* orthorhombic Hf₃TiIn [Imm2, No. 44], +3% [100] uniaxial strain: DFT-r2SCAN volume per atom 21 Å³ per atom